With DFT-LDA, we obtain for tetragonal LiAl3 (space group I4/mmm) a D(E) averaged from about 0.4 eV below to about 0.4 eV above E_F of 0.333 states/eV per atom.
With DFT-LDA, we obtain for HfZr3C2N2 (space group Cmmm) (1 + 1 superlattice) a D(E) averaged from about 0.4 eV below to about 0.4 eV above E_F of 0.256 states/eV per atom.
Calculations on orthorhombic PdNiSi2 (space group Pmmn) with DFT-LDA yield a D(E) averaged from about 0.4 eV below to about 0.4 eV above E_F of 0.279 states/eV per atom.
Calculations on trigonal ordered NiSe0.5S0.5 (space group P-3m1) (4 + 4 superlattice) with GGA-PBE yield a D(E) averaged from about 0.4 eV below to about 0.4 eV above E_F of 0.757 states/eV per atom.
Calculations on trigonal CoNiCu (space group P3m1) with GGA-PBEsol yield a D(E) averaged from about 0.4 eV below to about 0.4 eV above E_F of 1.070 states/eV per atom, a spin polarization near the Fermi level of -62.03 % and a maximum local spin moment of 1.570 Bohr magnetons.
With GGA-PBE, we obtain for monoclinic ordered Hf0.25Zr0.25Ti0.5Si0.5Ge0.5 (space group Pm) (2 + 2 superlattice) a D(E) averaged from about 0.4 eV below to about 0.4 eV above E_F of 0.385 states/eV per atom.
With optB88-vdW, we obtain for rhombohedral Ga2CO (space group R3m) a D(E) averaged from about 0.4 eV below to about 0.4 eV above E_F of 0.115 states/eV per atom.
With GGA-PBEsol, we obtain for hexagonal BaLaAl4 (space group P6/mmm) a D(E) averaged from about 0.4 eV below to about 0.4 eV above E_F of 0.667 states/eV per atom.
Calculations on ZrWN2 (space group P-6m2) (4 + 4 superlattice) with GGA-PBEsol yield a D(E) averaged from about 0.4 eV below to about 0.4 eV above E_F of 0.415 states/eV per atom.
With AM05, we obtain for trigonal PdCuInBi (space group P3m1) a D(E) averaged from about 0.4 eV below to about 0.4 eV above E_F of 0.391 states/eV per atom.
Calculations on trigonal PtSeTe (space group P3m1) with r²SCAN yield a D(E) averaged from about 0.4 eV below to about 0.4 eV above E_F of 0.286 states/eV per atom.
With WC, we obtain for Mn2AsP (space group Pmc21) (1 + 1 superlattice) a D(E) averaged from about 0.4 eV below to about 0.4 eV above E_F of 0.588 states/eV per atom, a spin polarization near the Fermi level of -44.23 % and a maximum local spin moment of 1.587 Bohr magnetons.